First-principles data

According to rev-vdW-DF2, AuBiSbF12 [P1] (remark: doubtful: the cell and its end members may not have kept one structure) has an energy of mixing ΔE_mix (reference states: AuSb2F12 and AuBi2F12, both in space group P-1) of 20.02 meV/atom.